r2SCAN molecular dynamics run on bare monoclinic HfO2(-111), recoil ejection of Hf from the surface, kick 25° from the outward normal at a random open azimuth to the Hf atom, which has 6 Hf-O bonds to the surface and lies 0.91 Å below the highest atom, 1.31 nm² cell at 0 K, one trajectory after a recoil of 28.91 eV, the departing fragment being the kicked atoms with any ligands that hung on them, less any that have broken away (remark: may be off, as the trajectory didn't conserve energy well) finished: kinetic energy of the leaving fragment in the normal direction, t = 304.28 fs = 1.25 eV, kinetic energy of the leaving fragment in the normal direction, t = 346.73 fs = 1.04 eV